{"formula": "amorphous Al2O3 with 7.2 F per nm²", "case": "reaction Al* + 3 F* + 3 HNMe2(g) → Al vacancy + Al(NMe2)3(g) + 3 HF(g) at a top Al atom (originally bonded to 2 O and 2 F), 1.11 nm² cell", "xc": "ωB97M-V//r²SCAN+rVV10", "remark": "r2SCAN+rVV10 missed its lab check on which materials etch; one patch of a glass that a learned potential made; the surface is metastable, as it has a lower form", "overall reaction energy per atom removed [eV]": 6.24}
{"formula": "gaseous Rh(Me-amd)(C2H4)2", "case": "name: (N,N'-dimethylacetamidinato)bis(ethylene)rhodium", "xc": "PBE0-D3(BJ)//ωB97X-D3(BJ)", "remark": "not checked against measurements", "vertical ionization energy [eV]": 6.99, "adiabatic ionization energy [eV]": 6.56, "adiabatic electron affinity [eV]": 0.18, "anion vertical detachment energy [eV]": 2.19}
{"formula": "Si_Se defect in a free-standing 1T-PtSe2 monolayer", "xc": "DFT-HSE06", "most stable charge with Fermi level in mid gap [e]": 0.00, "highest stable charge [e]": 0.00, "lowest stable charge [e]": -1}
{"formula": "bare silicon (001) wafer surface, 2×1 reconstructed", "case": "reaction SiH4(g) → SiH3* + H* (dissociative adsorption) at neighbouring atoms of two dimers in one row (bare Ge and bare Ge), A = 2.36 nm² per surface cell", "xc": "r²SCAN+rVV10", "remark": "not checked against measurements", "adsorption energy before reaction (negative if bound) [eV]": -0.36}
{"formula": "Al/Rh-terminated RhAl(110) with adsorbed CH3I", "xc": "detailed balance with unit sticking on RPBE//rev-vdW-DF2", "remark": "the same calculation in rev-vdW-DF2 missed its lab check on binding energies", "log10 of the desorption rate constant in s⁻¹ (200 °C)": 12.9, "log10 of the desorption rate constant in s⁻¹ (300 °C)": 13.2, "log10 of the desorption rate constant in s⁻¹ (400 °C)": 13.4}
{"formula": "amorphous 3:1:2 indium-gallium-zinc oxide", "case": "Zn atom (bonded to 3 O at 1.86 to 1.96 Å), non-defective cell, melt-quench realization 7", "xc": "DFT-r2SCAN", "remark": "such values missed their lab check; a learned potential made the glass", "quadrupole coupling C_Q of ⁶⁷Zn [MHz]": 47.9, "field-gradient asymmetry η": 0.44}
{"formula": "CH3C on the (111) surface of copper", "xc": "optB88-vdW//rev-vdW-DF2", "remark": "the same calculation in rev-vdW-DF2 missed its lab check", "formation energy (against CH4(g) and H2(g)) [eV]": 2.85}
{"formula": "cubic Ag (silver)", "sg": "Fm-3m", "case": "impurity-diffusion jump of one copper atom into a neighboring silver vacancy, jump distance 2.9 Å, fractional displacement (0, 0.5, 0.5)", "xc": "r²SCAN + a wind-force scattering model", "remark": "this method missed its lab check", "electron-wind coefficient K, the wind's effective charge times the resistivity (negative if pushed along the electron flow) (current along the jump) [μΩ cm]": -94}
{"formula": "Si-terminated CoSi2(111) with one Si atom in the surface plane replaced by B", "xc": "rev-vdW-DF2", "remark": "this method missed its lab check on pure metals; the thin clean slab is slightly more stable with its upper planes slid; reference state: a whole plane shifted sideways, so it may depend on the slab's size", "segregation energy (from the like site 6.1 Å deep, negative if this site is favored) [eV]": -0.16}
{"formula": "diamond cubic silicon", "case": "W(Si), 1×10^20 uncharged defects per cm³, each with 2 unpaired electrons", "xc": "HSE06 (partly with r²SCAN force constants) + T-matrix and Boltzmann transport", "remark": "the same calculation in r2SCAN missed its lab check; leaves out scattering by the defect's spin or reorientation; from a small supercell, whose images affect the defect strongly", "lattice thermal conductivity at 300 K (with only the defect's mass change) [W/(m K)]": 63.3, "lattice thermal conductivity at 300 K (with only the defect's force-constant change) [W/(m K)]": 109}
{"formula": "adsorbate-free W (110) facet", "case": "surface W atom (bonded to 10 W, and to O of the adsorbate; level with the adsorbate-free surface's top heavy atom; one of 2 alike) beside reacted MoOCl4 (split into Cl2Mo (on W), O (on W) and 2 × Cl (on W)), coverage = 0.88/nm2", "xc": "RPBE ΔSCF on r²SCAN+rVV10 geometries", "remark": "its lab check passed, but had no case like this; other products may be lower", "core-level W 4f7/2 binding energy (from the Fermi level, calibrated to one measured line) [eV]": 31.41, "core-level W 4f7/2 binding-energy shift (relative to the substrate's own line) [eV]": 0.02}
{"formula": "amorphous form of InGaZnO4", "case": "In atom (bonded to 5 O at 2.02 to 2.35 Å), non-defective cell, melt-quench realization 2", "xc": "HSE06 on r²SCAN geometries", "remark": "such values missed their lab check, which had only other elements; a learned potential made the glass; the sign means little, as η is near 1", "quadrupole coupling C_Q of ¹¹⁵In [MHz]": -328}
{"formula": "clean (001) surface of monoclinic HfO2", "case": "ordered monolayer of the alcohol C12H26O (R-OH → RO* + H*, R = dodecyl, H* on a surface anion), molecules packed at 3.79 per nm², 1 to a cell", "xc": "rev-vdW-DF2", "number of gauche bonds in the tails [per cell]": 0, "mean number of bonds to the surface [per molecule]": 2, "mean bond length from the molecule's O to the surface's Hf [Å]": 2.14}
{"formula": "amorphous In-Ga mixed oxide with a molar In-to-Ga ratio of 1:5", "case": "O atom (of those within 4 Å) whose 1s level changes most at an O vacancy holding one H (charge -1; with two electrons trapped on metals)", "xc": "LAK ΔSCF on r²SCAN geometries", "remark": "not checked against measurements; a learned potential made the glass; some sites include a lasting rearrangement of the glass; most sites are probably less stable than at charge +1", "scatter (1σ) of the core-level O 1s binding-energy shift (over 6 sites) [eV]": 0.48}
{"formula": "SiGe (F-43m) with Bi on 1.56% of the Si sites (3.7×10²⁰ cm⁻³)", "case": "ordered alloy, periodic array of neutral dopants, at the undoped r2SCAN lattice, no spin-orbit coupling", "xc": "LAK on r²SCAN geometries", "remark": "the same calculation in HSE06 missed its lab check", "optical effective mass (undoped host with as many electrons in rigid bands) [m_e]": 0.338, "unscreened plasma energy (undoped host with as many electrons in rigid bands) [eV]": 1.22}
{"formula": "tetragonal Hf2Si (dihafnium silicide)", "sg": "I4/mcm", "case": "r2SCAN-relaxed structure", "xc": "PBEsol + Boltzmann transport with a constant mean free path", "remark": "the same calculation in r2SCAN missed its lab check; so anisotropic that a polycrystal's value can lie far from the mean", "apparent carrier density from the size of the mean Hall coefficient at 295 K [×10²² cm⁻³]": 1.44, "Hall mobility at 295 K per nm of mean free path [cm²/(V s)]": 2.28}
{"formula": "hexagonal Ca1 Cd1 Pb1", "sg": "P-62m", "case": "r2SCAN-relaxed structure", "xc": "r²SCAN + spin-orbit coupling + Boltzmann transport with a constant mean free path", "remark": "the same calculation in r2SCAN missed its lab check; a component's sign depends on the scattering that is assumed", "ordinary weak-field Hall coefficient at 295 K (negative if electron-like) (field along a) [×10⁻¹⁰ m³/C]": -26.3, "ordinary weak-field Hall coefficient at 295 K (negative if electron-like) (field along c) [×10⁻¹⁰ m³/C]": -2.79, "ordinary weak-field Hall coefficient at 295 K (negative if electron-like) (averaged over directions) [×10⁻¹⁰ m³/C]": -18.5}
{"formula": "CHC adsorbed on Si-terminated TaSi2(10-12)", "xc": "RPBE//rev-vdW-DF2", "remark": "the same calculation in rev-vdW-DF2 missed its lab check", "formation energy (against CH4(g) and H2(g)) [eV]": 2.82}
{"formula": "amorphous In-Ga oxide (In:Ga = 3:1)", "case": "In atom (bonded to 5 O; 3.90 Å from the defect) at an O vacancy holding two H (charge 0; as two H on metals; the missing O was bonded to 1 In and 2 Ga; nearest metals Ga at 1.8 Å, In at 2.2 Å, Ga at 2.5 Å, Ga at 2.9 Å and Ga at 3.5 Å)", "xc": "LAK on r²SCAN geometries", "remark": "such values missed their lab check, which had only other elements; a learned potential made the glass", "quadrupole coupling C_Q of ¹¹⁵In [MHz]": 261}
{"formula": "IrF6* on NH-precovered Ir(111), 3.9 NH nm⁻²", "case": "in-plane cell area 1.03 nm²", "xc": "r²SCAN+rVV10//rev-vdW-DF2", "remark": "the same calculation in rev-vdW-DF2 missed its lab check on clean surfaces; the layer has a lower arrangement that the search missed; the search may have missed a lower arrangement of the layer", "adsorption energy (negative if bound) [eV]": -3.61, "change in adsorption energy from the clean surface (positive if weaker) [eV]": -0.70}
{"formula": "interfacial nitrogen interstitial in coincidence-matched tetragonal WSi2(110)/3C-SiC(111) with the SiC slab terminated by Si", "case": "1 solute per 0.71 nm², 4:9 surface unit cell match, twist angle 0.2°, SiC strain -1.7% and -2.5%", "xc": "DFT-PBEsol", "remark": "not checked against measurements; an idealized interface, with no sites tried inside the SiC", "segregation energy from an interstitial site in bulk WSi2 (negative if bound) (most stable site) [eV]": -3.62}
{"formula": "free pair of neutral nitrogen and ruthenium atoms", "case": "lowest electronic state found, positive when Ru carries the partial positive charge", "xc": "scalar-relativistic r²SCAN", "dipole moment (0.45 Å apart) [D]": 0.73, "dipole moment (0.5 Å apart) [D]": 0.23, "dipole moment (0.6 Å apart) [D]": -4.81, "dipole moment (0.7 Å apart) [D]": -3.73, "dipole moment (0.8 Å apart) [D]": -3.21, "dipole moment (0.9 Å apart) [D]": -2.69}
{"formula": "elementary step SiHCl* + * → SiH* + Cl* on NbSi2(10-12) with Si termination", "xc": "rev-vdW-DF2", "remark": "the saddle is mainly another motion than the bond's breaking", "Si-Cl distance in the transition state (breaking bond) [Å]": 2.16, "magnitude of the transition state's imaginary frequency (rigid slab) [cm-1]": 17, "net Bader charge on the adsorbate in the transition state [e]": -0.35, "zero-point correction to the forward barrier [eV]": 0.00}
{"formula": "the gas-phase ion-pair formation e⁻ + Ga(SiCl3)Cl2 → GaCl2⁻ + SiCl3⁺ + e⁻", "xc": "ωB97M-V//ωB97X-D3(BJ)", "remark": "not checked against measurements", "thermochemical threshold energy at 0 K [eV]": 7.51}